DFT results

[r2SCAN+rVV10] OH-covered SiO2 (101) surface (α-cristobalite model) with 4.9 (Si-O)3Si-OH groups per nm², etch step (*O)3Si(OH) + COF2(g) → (*O)3SiF + COF(OH)(g) (COF2 replacing OH), 1.63 nm² surface cell (remark: not checked against measurements): adsorption energy of the reactant in the initial state, negative when bound = -0.46 eV, ΔE (separated reactants → separated products) = -0.72 eV, reaction energy from the separated reactants to the adsorbed products, before desorption = -1.48 eV, energy to desorb the gaseous product = 0.76 eV
[RPBE//r2SCAN+rVV10] Si(100)-(2×1) with each dimer carrying NH2 on one atom and H on the other, NH2 always on the same side of the row, reaction N-H* + InMe3 → N-InMe2* + CH4 (first ligand exchange), 1.18 nm² surface cell (remark: not checked against measurements): ΔE_ads before reaction (negative if bound) = 0.02 eV, energy of the separated products relative to the separated reactants = -0.83 eV, reaction energy from separated reactants to adsorbed products, before desorption = -0.76 eV, desorption energy of the volatile product = -0.07 eV